Simulation summary

crystal  space group  functional  result  observed
inverse spinel magnesium aluminum oxide  #91  DFT (r2SCAN)  ρ_calc 3.64 g/cm³; formation energy ΔE_cp relative to the most competing phases 20 meV atom⁻¹; E_coh 6.13 eV atom⁻¹  MgAl2O4 (Fd-3m): cohesive energy = 6.101 eV per atom; MgAl2O4 (spinel, Fd-3m): density = 3.58 g/cm³
Be2ZrGeN4  #121  DFT (r2SCAN)  ρ_calc 4.84 g/cm³; formation energy ΔE_cp relative to the most competing phases 182 meV atom⁻¹; E_coh 5.52 eV atom⁻¹  -
Tl2VO4  #164  r²SCAN+U  ρ_calc 7.48 g/cm³; formation energy ΔE_cp relative to the most competing phases 22 meV atom⁻¹  -
MgBe3Te4  #121  r²SCAN+rVV10  ρ_calc 4.66 g/cm³; formation energy ΔE_cp relative to the most competing phases 48 meV atom⁻¹; E_coh 3.48 eV atom⁻¹  -
CrBS3  #167  r²SCAN+rVV10  ρ_calc 3.30 g/cm³; formation energy ΔE_cp relative to the most competing phases 85 meV atom⁻¹; E_coh 4.53 eV atom⁻¹  -
Ta6Te5  #63  rev-vdW-DF2  ρ_calc 9.52 g/cm³; formation energy ΔE_cp relative to the most competing phases 27 meV atom⁻¹; density of states at the Fermi energy 0.50 per eV per atom  -
Re2RuOs  #187  DFT (r2SCAN)  ρ_calc 19.40 g/cm³; formation energy ΔE_cp relative to the most competing phases 17 meV atom⁻¹; E_coh 7.46 eV atom⁻¹; density of states at the Fermi energy 0.66 per eV per atom  -
YAg6Zn6  #71  DFT (r2SCAN)  ρ_calc 8.69 g/cm³; formation energy ΔE_cp relative to the most competing phases 5 meV atom⁻¹; E_coh 2.49 eV atom⁻¹; density of states at the Fermi energy 0.35 per eV per atom  -